Calculated properties

H$_3$CdSBr$_3$ (No. 1)
functional: rev-vdW-DF2
lattice parameter a: 4.512 Å
unit cell dimension b: 6.244 Å
length of lattice vector c: 6.601 Å
ρ: 3.471 g/cm3
mean nearest-neighbour distance: 1.934 Å
mean interatomic distance between sulfur and its 3 nearest neighbouring atoms: 1.407 Å